Computed values

| crystal | case | theory | work function φ [eV] |
|---|---|---|---|
| LuNbS6 | 2D sheet, uniaxially strained in-plane by +3%, normal to a shortest lattice vector, remaining dimensions unchanged | DFT-PBEsol | 5.9 |